Q: What does r²SCAN give for GdLu₃O₆ (space group #206)?
A: The ρ_calc is 9.01 g/cc, the signed distance to the hull of all other phases (positive above) is 10 meV/atom and the atomization energy per atom is 7.22 eV atom⁻¹.